DFT results

With r2SCAN+U, we obtain for AgFe2OF5 (Pmma) a volumetric mass density of 4.78 g/cc and an energy relative to the most stable decomposition products of 26 meV per atom.
Calculations on BaAl2O(BO3)2 (R32) with r²SCAN yield a volumetric mass density of 3.02 g/cc, an energy relative to the most stable decomposition products of 16 meV per atom and a cohesive energy of 6.52 eV per atom.
Calculations on Na2AgZnF6 (P21/c) with r²SCAN yield a volumetric mass density of 4.34 g/cc, an energy relative to the most stable decomposition products of 16 meV per atom and a cohesive energy of 3.54 eV per atom.
With r2SCAN+U+rVV10, we obtain for Cs2CrSnCl6 (C2/c) a volumetric mass density of 3.62 g/cc and an energy relative to the most stable decomposition products of 18 meV per atom.
Calculations on MnZr3N4 (Pm-3m) with r²SCAN yield a volumetric mass density of 6.79 g/cc, a cohesive energy of 6.56 eV per atom and a DOS(EF) of 0.161 per eV per atom.
With r²SCAN, we obtain for Ca2PI (R-3m) a volumetric mass density of 3.32 g/cc, an energy relative to the most stable decomposition products of -70 meV per atom and a cohesive energy of 3.84 eV per atom.
With r²SCAN, we obtain for Ba3Zr2Os2O12 (P63/mmc) a volumetric mass density of 6.91 g/cc, an energy relative to the most stable decomposition products of 30 meV per atom and a cohesive energy of 6.24 eV per atom.
Calculations on MoBr2F (Immm) with r2SCAN+rVV10 yield a volumetric mass density of 4.76 g/cc and a cohesive energy of 3.80 eV per atom.
Calculations on Li5Ni13O18 (I41/amd) with r2SCAN+U yield a volumetric mass density of 5.77 g/cc, an energy relative to the most stable decomposition products of 32 meV per atom and a DOS(EF) of 0.17 per eV per atom.
With r²SCAN, we obtain for MgVReO7 (R3) a volumetric mass density of 3.38 g/cc, an energy relative to the most stable decomposition products of 80 meV per atom and a cohesive energy of 5.63 eV per atom.
Calculations on KOsO3 (Fd-3m) with r2SCAN+rVV10 yield a volumetric mass density of 6.69 g/cc, an energy relative to the most stable decomposition products of 61 meV per atom and a cohesive energy of 5.06 eV per atom.
Calculations on RbCrClF2 (Cmcm) with r2SCAN+U yield a volumetric mass density of 3.17 g/cc and an energy relative to the most stable decomposition products of 59 meV per atom.
With r²SCAN, we obtain for Cs4PdPb4 (C2/c) a volumetric mass density of 6.09 g/cc, an energy relative to the most stable decomposition products of -1 meV per atom and a cohesive energy of 2.39 eV per atom.
With r²SCAN, we obtain for Rb3AlF6 (Fm-3m) a volumetric mass density of 3.79 g/cc, an energy relative to the most stable decomposition products of 14 meV per atom and a cohesive energy of 4.52 eV per atom.
Calculations on CoAlO3 (R32) with r²SCAN yield a volumetric mass density of 5.25 g/cc, an energy relative to the most stable decomposition products of 30 meV per atom and a cohesive energy of 5.66 eV per atom.
Calculations on GaSiBr3 (P21/m) with r²SCAN yield a volumetric mass density of 3.52 g/cc, an energy relative to the most stable decomposition products of 50 meV per atom and a cohesive energy of 3.00 eV per atom.
Calculations on RaZn2Si2 (I4/mmm) with GGA-PBE yield a volumetric mass density of 6.32 g/cc, a cohesive energy of 2.74 eV per atom and a DOS(EF) of 0.19 per eV per atom.
Calculations on ThSnI (P4/nmm) with r²SCAN yield a volumetric mass density of 8.11 g/cc, an energy relative to the most stable decomposition products of 220 meV per atom, a cohesive energy of 4.22 eV per atom and a DOS(EF) of 0.63 per eV per atom.
Calculations on TlCl2 (I41/a) with rev-vdW-DF2 yield a volumetric mass density of 4.83 g/cc and an energy relative to the most stable decomposition products of 3 meV per atom. In experiments on TlCl2 (I41/a), the density is 4.64 g/cm³ (scheelite type).
With r2SCAN+rVV10, we obtain for CsEuGeS4 (P21) a volumetric mass density of 4.10 g/cc, an energy relative to the most stable decomposition products of 10 meV per atom, a cohesive energy of 4.14 eV per atom and a DOS(EF) of 0.22 per eV per atom. Experimentally, CsEuGeS4 (orthorhombic) has a density of 4.173 g/cm³ (single crystal, calculated from X-ray cell).
Calculations on Gd2NiGe2 (C2/m) with r²SCAN yield a volumetric mass density of 8.53 g/cc, an energy relative to the most stable decomposition products of -10 meV per atom, a cohesive energy of 4.94 eV per atom and a DOS(EF) of 0.49 per eV per atom.
Calculations on PbMn7O12 (Im-3) with r²SCAN yield a volumetric mass density of 6.38 g/cc, an energy relative to the most stable decomposition products of 12 meV per atom, a cohesive energy of 4.96 eV per atom and a DOS(EF) of 0.13 per eV per atom.
With r²SCAN, we obtain for MnOsO4 (Cmmm) a volumetric mass density of 8.43 g/cc, a cohesive energy of 5.33 eV per atom and a DOS(EF) of 0.38 per eV per atom.
With r2SCAN+rVV10, we obtain for Rb2NbCl6 (I4/mmm) a volumetric mass density of 3.21 g/cc, an energy relative to the most stable decomposition products of -52 meV per atom and a cohesive energy of 3.82 eV per atom.
With GGA-PBE, we obtain for Ba2SrV2O8 (P-3) a volumetric mass density of 3.67 g/cc, an energy relative to the most stable decomposition products of 78 meV per atom and a cohesive energy of 5.97 eV per atom.
Calculations on Na3Ca3GaP4 (P63mc) with r²SCAN yield a volumetric mass density of 2.50 g/cc, an energy relative to the most stable decomposition products of -30 meV per atom and a cohesive energy of 3.32 eV per atom. Measurements on Na3Ca3GaP4 (phase not stated) find a density of 2.48 g/cm³ (200 K, hexagonal, X-ray density).
Calculations on BaAgPb (P63/mmc) with r²SCAN yield a volumetric mass density of 7.47 g/cc, an energy relative to the most stable decomposition products of 60 meV per atom, a cohesive energy of 3.04 eV per atom and a DOS(EF) of 0.57 per eV per atom.
With r2SCAN+U, we obtain for hollandite RbCr4O8 a volumetric mass density of 4.90 g/cc, an energy relative to the most stable decomposition products of 19 meV per atom and a DOS(EF) of 0.21 per eV per atom.
Calculations on TaIr7 (P4/mmm) with r²SCAN yield a volumetric mass density of 21.81 g/cc, an energy relative to the most stable decomposition products of 22 meV per atom, a cohesive energy of 7.58 eV per atom and a DOS(EF) of 0.68 per eV per atom.
Calculations on potassium hexachloromolybdate(IV) (K2MoCl6) (Fm-3m) with r2SCAN+U yield a volumetric mass density of 2.64 g/cc and an energy relative to the most stable decomposition products of -38 meV per atom.
With GGA-PBEsol, we obtain for lithium strontium vanadate (LiSrVO4) (I-4) a volumetric mass density of 3.69 g/cc.
With r²SCAN, we obtain for NaMo2O4 (C2/m) a volumetric mass density of 5.61 g/cc, an energy relative to the most stable decomposition products of -14 meV per atom, a cohesive energy of 5.43 eV per atom and a DOS(EF) of 0.08 per eV per atom.